Computed values

We ran PBEsol on the GaLaNi2(11-20) surface (space group R-3m) (12.4 Å thick) and found that its surface energy is 1.43 J m-2.
We ran r²SCAN on the CoNiSi(110) surface (space group Pnma) (4.4 Å thick) and found that its surface energy is 2.09 J m-2.
When the rhombohedral CuO2Sc(11-20) surface (8.0 Å thick) is calculated with PBEsol, the surface energy is 1.13 J m-2.
We ran r2SCAN+SOC on the GaInS2Se(010) surface (space group Cm) (3.8 Å thick) (remark: doubtful: it includes the strain energy of another functional's geometry) and found that its surface energy is 0.34 J m-2.
We ran PBEsol on the Co2Cu3Pt2(001) surface (space group C2/m) (11.9 Å thick) and found that its surface energy is 2.30 J m-2.
We ran r2SCAN+rVV10 on the (0001) surface of IrZn2Ge (space group P63/mmc) (12.3 Å film) (remark: doubtful: it includes the strain energy of another functional's geometry) and found that its surface energy is 1.41 J m-2.
When the Br2Pb3S2(001) surface (space group C2/m) (7.6 Å thick) is calculated with HSE06, the surface energy is 0.04 J m-2.
We ran LDA on the AlBN2(100) surface (space group P-4m2) (7.0 Å thick) (remark: doubtful: it includes the strain energy of another functional's geometry) and found that its surface energy is 2.60 J m-2.
When the CaPb4S5(010) surface (space group Immm) (8.8 Å thick) is calculated with LDA (remark: doubtful: it includes the strain energy of another functional's geometry), the surface energy is 0.42 J m-2.
When the chalcopyrite copper gallium ditelluride(110) surface (space group I-42d) (6.4 Å thick) is calculated with PET-OMAD-S (machine-learned potential), the surface energy is 0.33 J m-2.
We ran r2SCAN+SOC on the C2TaZr(101) surface (space group P4/nmm) (9.1 Å thick) and found that its surface energy is 3.62 J m-2.
When the dicalcium plumbide(100) surface (space group Pnma) (7.4 Å thick) is calculated with HSEsol (remark: doubtful: it includes the strain energy of another functional's geometry), the surface energy is 0.68 J m-2.
We ran LDA on the (10-11) surface of Ca4S3 (space group R-3m) (3.4 Å film) (remark: doubtful: it includes the strain energy of another functional's geometry) and found that its surface energy is 0.86 J m-2.
We ran HSE06 on the CaGeMg(001) surface (space group Pnma) (16.6 Å thick) and found that its surface energy is 0.88 J m-2.
When the CoInNiSb(100) surface (space group P21) (9.7 Å thick) is calculated with PBEsol, the surface energy is 0.82 J m-2.
When the Pt3Te2(0001) surface (space group R32) (10.6 Å thick) is calculated with LDA (remark: doubtful: it includes the strain energy of another functional's geometry), the surface energy is 1.20 J m-2.